Simulation summary

* InSnBi (I4mm), (100) surface, 3.6 Å film: SOGGA work function 3.96 eV
* Au6 In2 Sn1 (C2/m), (010) slab, t<sub>film</sub> = 8.0 Å: HSE06 work function 4.60 eV